PET-OMat-S (machine-learned potential) run on tetragonal ZnCdS2 (space group P-4m2) finished: atomic volume = 23.0 Å3/atom
PBE+D3(BJ) run on Sn2S2SeTe (space group P3m1), neutral Sn vacancy (next to 3 Se and 3 Te), under -0.75% of biaxial strain in the (0001) plane (on the ordered crystal's own axes), 24-atom cell finished: DOS near EF (about ±0.4 eV) = 0.253 states/eV per atom